- TiMoN in #31: BEEF-vdW formation enthalpy -0.83 eV per atom